- TiWCoCu (space group Pmmm): SevenNet-l3i5 (machine-learned potential) maximum phonon frequency at Γ (simulation cell) 255.0 cm⁻¹